First-principles data

At the r²SCAN+rVV10 with HSE06 band edges level, palmierite-type Ba3P2O8(0001) covered by rhombohedral Al2O3(0001) shows a valence-band offset (Al2O3 minus Ba3P2O8) of -0.308 eV and a conduction-band offset (Al2O3 minus Ba3P2O8) of 0.829 eV.

According to r²SCAN+rVV10 with HSE06 band edges, monoclinic SrAl4O7(001) covered by β-Mg2Si(110) has a valence-band offset (Mg2Si minus SrAl4O7) of 3.98 eV and a conduction-band offset (Mg2Si minus SrAl4O7) of -1.08 eV.

According to r²SCAN+rVV10 with HSE06 band edges, rhombohedral CdCl2(0001) covered by trigonal SnSe2(0001) has a valence-band offset (SnSe2 minus CdCl2) of 2.35 eV and a conduction-band offset (SnSe2 minus CdCl2) of -1.24 eV.

At the r²SCAN+rVV10 with HSE06 band edges level, cubic AlP(110) covered by rock-salt LiF(100), coincidence cell 2 shows a valence-band offset (LiF minus AlP) of -5.66 eV and a conduction-band offset (LiF minus AlP) of 3.93 eV.

At the r²SCAN+rVV10 with HSE06 band edges level, orthorhombic Ba5Sb4(201) covered by tetragonal InGaSb2(100) [zincblende (110)] shows a valence-band offset (InGaSb2 minus Ba5Sb4) of 0.304 eV and a conduction-band offset (InGaSb2 minus Ba5Sb4) of -0.298 eV.

At the r²SCAN+rVV10 with HSE06 band edges level, tetragonal HgI2(001) covered by cubic KCl(100) shows a valence-band offset (KCl minus HgI2) of -1.21 eV and a conduction-band offset (KCl minus HgI2) of 3.62 eV.

At the r²SCAN+rVV10 with HSE06 band edges level, tetragonal TlAlF4(001) covered by cubic NaF(100) shows a valence-band offset (NaF minus TlAlF4) of -1.78 eV and a conduction-band offset (NaF minus TlAlF4) of 1.80 eV.

At the r²SCAN+rVV10 with HSE06 band edges level, orthorhombic Sr2Nb2O7(010) covered by cubic BaSnO3(100), coincidence cell 2 shows a valence-band offset (BaSnO3 minus Sr2Nb2O7) of 1.25 eV and a conduction-band offset (BaSnO3 minus Sr2Nb2O7) of -0.220 eV.

At the r²SCAN+rVV10 with HSE06 band edges level, cubic AlP(110) covered by orthorhombic CaTiO3(001) shows a valence-band offset (CaTiO3 minus AlP) of -3.28 eV and a conduction-band offset (CaTiO3 minus AlP) of -1.62 eV.

As measured, the interface of GaN with Al2O3 has a valence band offset of 1.2 eV (in size, film, ALD Al2O3, XPS) and a conduction band offset of 2.2 eV (in size, film, ALD Al2O3, IPE and C-V). At the r²SCAN+rVV10 with HSE06 band edges level, R-3c Al2O3(01-12) on P63mc GaN(10-10) shows a valence-band offset (Al2O3 minus GaN) of -2.03 eV and a conduction-band offset (Al2O3 minus GaN) of 2.97 eV.

At the r²SCAN+rVV10 with HSE06 band edges level, cubic InSb(110) covered by cubic SnTe(110) shows a valence-band offset (SnTe minus InSb) of 0.156 eV and a conduction-band offset (SnTe minus InSb) of 0.322 eV.

At the r²SCAN+rVV10 with HSE06 band edges level, orthorhombic Ba2PdF6(111) covered by hexagonal BN(0001) shows a valence-band offset (BN minus Ba2PdF6) of -0.0462 eV and a conduction-band offset (BN minus Ba2PdF6) of 1.45 eV.

At the r²SCAN+rVV10 with HSE06 band edges level, P42/mnm SnO2(100) on F-43m GaN(100), fit 2 shows a valence-band offset (SnO2 minus GaN) of -1.04 eV and a conduction-band offset (SnO2 minus GaN) of -1.19 eV.

According to r²SCAN+rVV10 with HSE06 band edges, palmierite-type Ba3V2O8(0001) covered by trigonal MgBr2(0001) has a valence-band offset (MgBr2 minus Ba3V2O8) of -2.26 eV and a conduction-band offset (MgBr2 minus Ba3V2O8) of -2.14 eV.

At the r²SCAN+rVV10 with HSE06 band edges level, hexagonal Na3P(10-10) covered by antifluorite K2Te(111) shows a valence-band offset (K2Te minus Na3P) of -1.08 eV and a conduction-band offset (K2Te minus Na3P) of 0.546 eV.

According to r²SCAN+rVV10 with HSE06 band edges, orthorhombic Ag2GeS3(100) covered by cubic SrS(100) has a valence-band offset (SrS minus Ag2GeS3) of 0.136 eV and a conduction-band offset (SrS minus Ag2GeS3) of 1.93 eV.